Relaxed structures from a DFT study of the gas-phase ligand exchange Mo(CH3)2Cl2 + Al(CH3)3 → Mo(CH3)3Cl + Al(CH3)2Cl

They can include metastable forms and fragments. Learned potentials proposed many of the starting structures.

A free molecule (2 C, 2 Cl, 6 H and 1 Mo atoms, triplet), relaxed in ωB97X-D3(BJ):
11
pbc="F F F"
Mo 0.209 0.78 0.259
C -0.67 -0.732 1.358
H -1.625 -1.022 0.884
H -0.866 -0.407 2.394
H 0.002 -1.609 1.375
C 0.462 -0.047 -1.617
H 0.931 0.673 -2.309
H 1.103 -0.943 -1.537
H -0.523 -0.347 -2.02
Cl -1.266 2.469 0.084
Cl 2.244 1.184 1.128

A free molecule (2 C, 2 Cl, 6 H and 1 Mo atoms, singlet), relaxed in ωB97X-D3(BJ):
11
pbc="F F F"
Mo -0.598 -0.392 -0.418
C -0.483 1.626 -0.013
H -1.356 2.163 -0.424
H -0.448 1.781 1.081
H 0.438 2.039 -0.462
C 1.082 -1.233 0.43
H 1.087 -1.03 1.517
H 1.103 -2.325 0.269
H 1.985 -0.785 -0.022
Cl -2.38 -1.197 0.686
Cl -0.429 -0.647 -2.643

A free molecule (3 C, 1 Cl, 9 H and 1 Mo atoms, triplet), relaxed in ωB97X-D3(BJ):
14
pbc="F F F"
Mo 0.153 0.26 0.512
C -1.066 1.487 -0.634
H -1.322 0.957 -1.572
H -2.004 1.728 -0.103
H -0.554 2.43 -0.895
C -0.882 -1.51 0.832
H -1.817 -1.332 1.394
H -0.267 -2.239 1.389
H -1.143 -1.949 -0.15
C 1.816 -0.203 -0.641
H 1.475 -0.682 -1.578
H 2.486 -0.905 -0.114
H 2.388 0.706 -0.901
Cl 0.737 1.252 2.46

A free molecule (3 C, 1 Cl, 9 H and 1 Mo atoms, singlet), relaxed in ωB97X-D3(BJ):
14
pbc="F F F"
Mo -0.314 0.028 -0.503
C -0.811 1.53 0.835
H -0.179 1.423 1.738
H -1.871 1.461 1.141
H -0.633 2.53 0.401
C -0.621 -1.742 0.53
H 0.001 -1.734 1.446
H -1.679 -1.853 0.829
H -0.333 -2.618 -0.078
C 1.707 0.19 -0.932
H 1.934 1.152 -1.425
H 2.043 -0.632 -1.589
H 2.28 0.138 0.014
Cl -1.523 0.129 -2.409

The products' complex (1 Al, 5 C, 2 Cl, 15 H and 1 Mo atoms, triplet), relaxed in ωB97X-D3(BJ):
24
pbc="F F F"
Mo -0.027 1.169 0.341
C -0.656 1.954 2.148
H -0.767 1.229 2.968
H 0.156 2.668 2.396
H -1.583 2.537 2.016
C -0.334 2.938 -0.763
H -1.405 3.211 -0.786
H 0.222 3.787 -0.325
H 0.001 2.818 -1.809
Cl 0.177 -1.17 1.603
Cl -1.422 -0.112 -1.1
Al -0.445 -2.101 -0.317
C 2.03 1.158 0.111
H 2.288 1.312 -0.951
H 2.376 2.049 0.671
H 2.529 0.259 0.502
C -1.906 -3.355 -0.067
H -2.705 -2.929 0.562
H -2.359 -3.65 -1.029
H -1.558 -4.279 0.425
C 1.104 -2.334 -1.47
H 1.749 -3.157 -1.115
H 1.729 -1.426 -1.509
H 0.807 -2.576 -2.505

The products' complex (1 Al, 5 C, 2 Cl, 15 H and 1 Mo atoms, triplet), relaxed in ωB97X-D3(BJ):
24
pbc="F F F"
Mo 0.478 0.374 1.171
C -1.254 -0.16 2.183
H -1.235 -1.202 2.536
H -2.208 0.075 1.693
H -1.128 0.501 3.067
C 1.196 2.199 1.858
H 0.72 3.077 1.396
H 2.288 2.229 1.701
H 1.026 2.208 2.949
Cl 1.871 -0.915 2.479
Cl -1.047 1.644 -0.398
Al -0.504 -0.285 -1.384
C 1.558 -0.234 -0.662
H 1.942 -1.257 -0.547
H 1.536 -0.003 -1.748
H 2.344 0.463 -0.314
C -0.559 -0.071 -3.317
H -1.605 -0.052 -3.67
H -0.062 -0.907 -3.839
H -0.087 0.866 -3.655
C -1.205 -1.877 -0.49
H -2.26 -1.758 -0.193
H -0.65 -2.21 0.401
H -1.157 -2.708 -1.217
